Formula; Space group; System; Functional; Result
tetragonal intermetallic V2Rh9Al; P4/mmm, no. 123; neutral vacant vanadium site (Va(V)), 48-atom simulation cell; r2SCAN; density of electronic states g(E) within roughly 0.4 eV on either side of the Fermi level 0.847 states/eV per atom
(100)-oriented tetragonal platinum palladium antimonide Pt4Pd3Sb surface; I4/mmm, no. 139; film thickness 7.9 Å; r2SCAN; calculated bandgap 0.00 eV
V5PtC2; Immm; -; r2SCAN; θD from the mean sound velocity 411.2 K
orthorhombic TiSSe; Cmc2_1, no. 36; -; r²SCAN+D3(BJ); "a-axis length 3.468 Å; b lattice parameter 5.996 Å; lattice constant c 11.97 Å; mass per unit volume 4.242 g cm⁻³; avg. NN distance rNN 2.454 Å; Ti–neighbour distance averaged over the 6 closest atoms 2.481 Å"